Simulation summary

When Mn2TiS4 [C2/m] is calculated with r2SCAN, the m_e* is 0.78 m0.
We ran r2SCAN on Ga3BN4 [Cm] and found that its per-atom electron population of the occupied Ga(4s) states is 0.7, its occupied Ga 4s band centre relative to the VBM is -7.09 eV, its per-atom electron population of the occupied Ga(4p) states is 0.9, its occupied Ga 4p band centre relative to the VBM is -3.61 eV, its per-atom electron population of the occupied B(2p) states is 1.3 and its occupied B 2p band centre relative to the VBM is -4.43 eV.
We ran r2SCAN on SrPdZn2Al [Imm2] and found that its shortest Pd–Al distance is 2.51 Å, its smallest zinc–zinc separation d_min is 2.58 Å and its shortest Sr–Zn distance is 3.29 Å.
We ran r2SCAN on La2AuSn [Amm2] and found that its per-atom electron population of the occupied Sn(5s) states is 1.4, its mean energy of the filled tin 5s states measured from the Fermi level is -7.26 eV, its per-atom electron population of the occupied Sn(5p) states is 3.1 and its mean energy of the filled tin 5p states measured from the Fermi level is -1.77 eV.